ordered Cs₀.₅Rb₀.₅Cu₂VS₄ [Pm]; HSE06; mean bond length at the Rb site for 19-fold coordination 4.005 angstrom; mean bond length at the Cs site for 19-fold coordination 4.013 angstrom